DFT results

Cs6K2O35TeTi12Zr4 [P1, no. 1] / r2SCAN / density 3.83 g cm⁻³ / cohesive energy (E_coh) 6.19 eV atom⁻¹
Fe2LaP2 [I4/mmm, no. 139] / PBEsol / density 6.79 g cm⁻³ / DOS at the Fermi level 0.76 per eV per atom
CuN8S5Zr8 [P2/m, no. 10] / r2SCAN / density 5.41 g cm⁻³ / signed distance to the hull of all other phases (positive above) 37 meV atom⁻¹ / cohesive energy (E_coh) 6.45 eV atom⁻¹ / DOS at the Fermi level 0.18 per eV per atom
C5Ta4Ti [I4/m, no. 87] / r2SCAN / density 12.64 g cm⁻³ / signed distance to the hull of all other phases (positive above) -2 meV atom⁻¹ / cohesive energy (E_coh) 8.25 eV atom⁻¹ / DOS at the Fermi level 0.30 per eV per atom
Al2SeTe2 [Imm2, no. 44] / r2SCAN+rVV10 / density 4.32 g cm⁻³ / signed distance to the hull of all other phases (positive above) 23 meV atom⁻¹ / cohesive energy (E_coh) 3.70 eV atom⁻¹
ordered NiGa0.75Al0.25 [Im-3m, no. 229] / PBEsol / density 8.27 g cm⁻³ / DOS at the Fermi level 0.42 per eV per atom
Li13Zn11N12 [P1] / r2SCAN / density 4.74 g cm⁻³ / signed distance to the hull of all other phases (positive above) 11 meV atom⁻¹ / cohesive energy (E_coh) 3.00 eV atom⁻¹ / DOS at the Fermi level 0.16 per eV per atom
AuTi [P4/mmm, no. 123] / r2SCAN / density 12.02 g cm⁻³ / cohesive energy (E_coh) 4.48 eV atom⁻¹ / DOS at the Fermi level 0.748 per eV per atom
B8In2Ti5 [P-3m1, no. 164] / r2SCAN / density 5.64 g cm⁻³ / signed distance to the hull of all other phases (positive above) 48 meV atom⁻¹ / cohesive energy (E_coh) 6.08 eV atom⁻¹ / DOS at the Fermi level 0.32 per eV per atom
T′-phase CuLa2O4 / r2SCAN / density 6.69 g cm⁻³ / signed distance to the hull of all other phases (positive above) -7 meV atom⁻¹ / cohesive energy (E_coh) 6.18 eV atom⁻¹ [experimental value: CuLa2O4 (Cmce): density 7.03 g/cm³ (single crystal, annealed in N2)]
Ga4Li2NaSbTe6 [P1, no. 1] / r2SCAN / density 4.62 g cm⁻³ / signed distance to the hull of all other phases (positive above) 25 meV atom⁻¹ / cohesive energy (E_coh) 2.91 eV atom⁻¹
AlBaLa5N2Si [P4/mmm, no. 123] / r2SCAN / density 5.64 g cm⁻³ / signed distance to the hull of all other phases (positive above) 110 meV atom⁻¹ / cohesive energy (E_coh) 4.76 eV atom⁻¹ / DOS at the Fermi level 0.43 per eV per atom
Al2GaSb3 [Cc, no. 9] / r2SCAN+rVV10 / density 4.68 g cm⁻³ / signed distance to the hull of all other phases (positive above) 3 meV atom⁻¹ / cohesive energy (E_coh) 3.38 eV atom⁻¹
Cl6Cu2Re [P21/c, no. 14] / r2SCAN+rVV10 / density 4.55 g cm⁻³ / signed distance to the hull of all other phases (positive above) 32 meV atom⁻¹ / cohesive energy (E_coh) 3.47 eV atom⁻¹
Ni2P31Si17Zn14 [P2, no. 3] / r2SCAN / density 3.43 g cm⁻³ / signed distance to the hull of all other phases (positive above) 40 meV atom⁻¹ / cohesive energy (E_coh) 3.71 eV atom⁻¹
K3Ba2La3Pt4Zn4C12 [P-3m1] / r2SCAN+rVV10 / density 5.78 g cm⁻³ / signed distance to the hull of all other phases (positive above) 23 meV atom⁻¹